Simulation summary

CoNiSn4 [#166] was studied in DFT (PBEsol), where its single-crystal elastic constant C33 equals 153.6 GPa, its single-crystal elastic constant C44 equals 50.49 GPa, its polycrystalline Poisson's ratio ν (Hill average) equals 0.308, its polycrystalline longitudinal sound velocity equals 4.363 km s⁻¹, its transverse sound velocity vt of the polycrystalline aggregate equals 2.300 km s⁻¹ and its Debye temperature from elastic wave velocities equals 285.1 K.
Na2MnSnS4 [#82] ((001)-plane biaxial strain: +1%) was studied in HSE06 hybrid DFT, where its net magnetic moment μ equals 0.00 Bohr magnetons per atom.
beta-HfMo2O8 [C2/c] (+1.5% uniaxial strain along [100]) was studied in r2SCAN meta-GGA, where its volume per atom equals 12.9 Å³/atom.
Measurements on unstrained Cu3SbS4 (famatinite, I-42m) find a band gap of 0.74 eV (298 K). Within HSE06 hybrid DFT, famatinite (Cu3SbS4) (-2% uniaxial deformation along [100]) (remark: doubtful) is found to have a calculated energy gap of 0.78 eV.
Within DFT (PBEsol), Na2AgP [#63] is found to have a transverse sound velocity vt of the polycrystalline aggregate of 2.231 km s⁻¹ and a Debye temperature from elastic wave velocities of 267.3 K.
Within PET-OMAD-S (machine-learned potential), Al3AsSb2 [#156] is found to have a single-crystal elastic constant C44 of 26.22 GPa, a polycrystalline Poisson's ratio ν (Hill average) of 0.269, a hardness (Vickers, empirical estimate) of 4.470 GPa, a polycrystalline longitudinal sound velocity of 4.783 km s⁻¹, a transverse sound velocity vt of the polycrystalline aggregate of 2.688 km s⁻¹ and a Debye temperature from elastic wave velocities of 296.9 K.
Within LDA+U, ScVF6 [#225] (remark: doubtful: the run may have ended in a false, metastable or unconverged electronic or spin state) is found to have a mean density of states in a window of roughly ±0.4 eV centred on EF of 0.486 states/eV per atom.
wurtzite SiGe [P63mc] (-2.4% biaxial strain in the (0001) plane) was studied in r2SCAN meta-GGA, where its ε⊥ (normal to the (0001) plane) equals 0.696 %.
Within r2SCAN meta-GGA, Ti3Sn [#221] (-0.5% uniaxial deformation along [111]) is found to have a volume per atom of 17.9 Å³/atom.
Within r²SCAN+SOC, Ba2Cd2Au4ZnAg [#21] is found to have a formation energy from the elements of -0.53 eV atom⁻¹.
Within r²SCANh, ordered Mg0.8Zn0.2O [#166] ((0001)-plane biaxial strain: -1.6%) is found to have a calculated energy gap of 5.28 eV.
NbCd2Ag [#123] was studied in PET-OMAD-S (machine-learned potential), where its Voigt–Reuss–Hill shear modulus equals 30.64 GPa, its aggregate Young's modulus Y (VRH) equals 83.98 GPa, its single-crystal elastic constant C11 equals 177.0 GPa, its single-crystal elastic constant C12 equals 67.75 GPa, its single-crystal elastic constant C13 equals 99.05 GPa and its single-crystal elastic constant C33 equals 107.8 GPa.